Computed values

Crystal & Case & Functional & Remark & Leaving-group distance d(Sn–O_lg) at the attacked Sn [Å] & r(Sn_attacked–O_molecule) [Å] & Distance d(O–H) between the molecule's O and the H being transferred [Å] & Distance between the leaving O and the transferred H [Å] \\
\hline
SnO$_{2}$ glass & reaction Sn-O + CH3OH → Sn-OCH3 + H-O of one molecule with one Sn-O bond, product of attack on Sn with 5 O ligands, at one bond of length 1.93 Å selected for a low TS, leaving O attached to 2 Sn at 141° relative to the bond & r2SCAN+rVV10 & a learned potential made the glass; other bonds change too; the attacked bond doesn't fully break & 2.19 & 2.02 & 2.60 & 1.00 \\